First-principles data

Crystal, Symmetry, Case, Functional, Remark, Result
ordered Mg1.5Zn0.5PtSi, "P3m1, trigonal", -, DFT (LDA), -, electronic density of states near the Fermi level (within about 0.2 eV) 0.262 states/eV per atom
Nb2AuC, "R3m, rhombohedral", -, rev-vdW-DF2, -, atomic volume 15 Å3/atom
SrPbSO6, P312, -, DFT-r2SCAN, -, computed band gap Eg 2.0 eV
MgLaYAl, "F-43m, cubic", -, DFT (LDA), -, atomic volume 25 Å3/atom
BaCo2Sn2, "I4/mmm, tetragonal", in the BaIr2Sn2 lattice, DFT-PBEsol, -, electronic density of states near the Fermi level (within about 0.2 eV) 0.723 states/eV per atom; electron spin polarization in an energy window around EF 18.52 %; largest local magnetic moment (spin contribution) 0.445 μB
Ta3VRh4, "I4/mmm, tetragonal", -, r²SCAN+rVV10, doubtful: it includes the strain energy of another functional's geometry, E_f -0.5 eV/atom
ZrRhPdCu, Pmmm, -, DFT-r2SCAN, -, computed band gap Eg 0.0 eV
ordered SbP0.5As1.5Ga, "Pmm2, orthorhombic", -, DFT-r2SCAN, -, mass per unit volume 4.910 g/cm^3; mean NN distance 2.519 angstrom; cell length a 4.025 angstrom; lattice constant b 4.102 angstrom; c lattice constant 13.09 angstrom; average nearest-neighbor distance at the 4-coordinate Sb site 2.781 angstrom